DFT results

HSE predicts that monoclinic K₃Cu₃Mo₂S₇ (potassium copper molybdenum sulfide) (space group P2₁) has a calculated least direct gap of 0.25 eV.
r²SCAN gives orthorhombic intermetallic Sc₆Fe₂Al (space group Immm) a density of 3.70 g/cm³, an energy above competing phases of 54 meV/atom, a cohesive energy of 4.25 eV/atom and a states at Fermi level of 0.77 per eV per atom.
HSE predicts that triclinic Lu₃TiV₇PO₂₄ (space group P1) has a net magnetic moment of 0.00 μB per atom.
r²SCAN+U predicts that monoclinic Dy₂Mn₃Sb₃O₁₄ (space group C2/m) has a density of 6.76 g/cm³ and an energy above competing phases of 36 meV/atom.
r²SCAN+rVV10 gives rhombohedral Ag₆BiO₈(CO₃) (space group R3m) (remark: the magnetic order is undecided) a largest atomic moment of 0.20 μB, a magnetisation of 0.06 T, a size of the spin polarisation at Fermi level of 0.00 % and a lead of parallel spins over the best other order of 0.0 meV per magnetic atom.
HSE gives rhombohedral WBSe₃ (space group R3m) a calculated band gap of 1.73 eV.
r²SCAN gives AcTaO4 (space group Cmc21) a formation energy of -3.53 eV per atom.
r²SCAN predicts that Gd2Si2O7 (space group C2/m) has a net magnetic moment of 0.00 μB per atom.